Simulation summary

Calculations on sodium hexafluorotantalate (space group P42/mcm, No. 132) with PBEsol yield an average volume per atom of 14.1 Å³ per atom.